When WNiSi2 (P4/mmm, no. 123) is calculated with MACE-MPA-0 (machine-learned potential) (remark: without LO-TO splitting), the highest phonon wavenumber at q = 0 (without LO–TO splitting) is 301 cm-1.
We ran optB88-vdW on ordered Mn3Al0.5Ga0.5C (Fm-3m, no. 225) (nonmagnetic calculation) and found that its density of electronic states g(E) within roughly 0.2 eV on either side of the Fermi level is 1.856 states/eV per atom.
When Ba2ScTaO6 (P4/mmm, no. 123) is calculated with LDA, the orientationally averaged effective hole mass (harmonic average) is 1.605 m_0.
As measured, Hf0.5Ti0.5O2 (Pbcn) has a static permittivity of 33.3 (ceramic, quenched (high) form). When ordered Hf0.5Ti0.5O2 (P21/m, no. 11) is calculated with PBE, the ε(0) is 21.
When scheelite-type ZrGeO4 is calculated with HSE06@PBE, the calculated lowest direct bandgap is 6.103 eV.
We ran HSE03 on a 2D slab of MnTe (remark: not the ground state) and found that its net spin moment is 2.1 μB/atom.
We ran PBE on Sb2AlP3 (P-3m1, no. 164) and found that its K0 is 83 GPa.
When MgSnAs2 (R3m, no. 160) (uniaxial ε_[11-20] = +1.5%, ε⊥ = 0) is calculated with PBEsol (remark: doubtful: the k-mesh, or the interpolation on it, may be too coarse), the density of electronic states g(E) within roughly 0.2 eV on either side of the Fermi level is 0.083 states/eV per atom.
We ran revPBE on a sheet of Sn2GeMgO4 (remark: doubtful) and found that its electron affinity χ is 1.9 eV.
We ran MACE-MPA-0 (machine-learned potential) on ordered Hf0.5Zr0.5GeO4 (I-4, no. 82) and found that its elastic modulus C44 is 72.73 GPa.
When Ba2ZrPbO6 (P4/mmm, no. 123) is calculated with PBEsol, the effective mass of electrons is 0.20 m_0.
We ran HSE06 on ZnAs (Pbca, no. 61) (+2.4% uniaxial deformation along [010]) (remark: doubtful: the k-points may have missed a band edge, or a crossing of bands) and found that its calculated lowest direct bandgap is 1.161 eV.